Simulation summary

Within DFT-LDA, SiAl2 [P-3m1] is found to have a density of states N(E) averaged over approximately E_F ± 0.2 eV of 0.405 states/eV per atom and an average electron speed at the Fermi level of 13.20 10⁵ m/s. GaBAs2 [R3m] was studied in DFT (PBE), where its formation enthalpy equals 0.0 eV atom⁻¹. SnSi4C2Ge3 [Cm] (-1% uniaxial strain along [001]) was studied in GFN1-xTB (tight binding), where its density of states N(E) averaged over approximately E_F ± 0.2 eV equals 0.165 states/eV per atom, its energy difference ΔE with respect to the unstrained lattice equals 0.996 meV per atom and its axial stress under uniaxial loading (tensile positive) equals -1.833 GPa. Within DFT (PBEsol), Sr4PtO6 [R-3c] is found to have a calculated smallest direct gap of 2.200 eV. Within DFT (PBEsol), In2GeHfO7 [Cm] (+1.5% biaxial strain in the (001) plane) is found to have an energy difference ΔE with respect to the unstrained lattice of 3.656 meV per atom and an average in-plane normal stress (+ tensile, − compressive) of 2.946 GPa. TiSiO4 [F-43m] was studied in GW (G0W0@LDA), where its calculated band gap equals 7.3 eV. MnFeGe2 [P21] (-1.6% uniaxial strain along [100]) was studied in r2SCAN meta-GGA, where its density of states N(E) averaged over approximately E_F ± 0.2 eV equals 0.506 states/eV per atom, its spin polarization around the Fermi energy equals -9.31 % and its highest spin moment of any atom equals 2.684 μB. Within PBE+D3(BJ), ScSbSe2Te [R3m] is found to have a volume per atom of 26 Å³/atom. Within GLLB-SC, WMo3S6Se2 [Pm] (+0.5% uniaxial strain along [010]) is found to have a hole effective mass m_h* harmonically averaged over directions of 0.806 m_e. An ultrathin sheet of zirconium(IV) sulfide (-0.75% biaxial strain in its plane) was studied in GFN1-xTB (tight binding) (remark: without LO-TO splitting), where its highest-frequency Γ mode without LO–TO splitting equals 290 cm-1. Ge2SbGaTe5 [P3m1] was studied in rev-vdW-DF2, where its volume per atom equals 28 Å³/atom. Hg3Cd3STe5 [Pmmm] (at 3 GPa) was studied in SevenNet-l3i5 (machine-learned potential), where its volume per atom equals 26 Å³/atom. Within rSCAN, CrB-type HfAl [Cmcm] is found to have a density of states N(E) averaged over approximately E_F ± 0.2 eV of 0.518 states/eV per atom and an average electron speed at the Fermi level of 5.157 10⁵ m/s. Li2O [Fm-3m] (-1% biaxial strain in the (111) plane) was studied in PBE+D3(BJ), where its lowest zone-centre optic mode frequency (negative when imaginary) equals 478.6 cm-1. Within DFT (PBEsol), Ti5AlSiC3 [R3m] is found to have a density of 4.389 g/cc, an average nearest-neighbor distance of 2.225 angstrom, a lattice parameter along the a axis of 3.041 angstrom, a c-axis length of 46.82 angstrom and a d_avg (Ti site to first-shell neighbours) of 2.111 angstrom. Within PBE+D3, BiSb3Se4Te2 [Pm] (+1.5% biaxial strain in the (001) plane) (remark: doubtful: the gap is so narrow that the bands may be inverted) is found to have an electron effective mass m* of 0.12 m_e.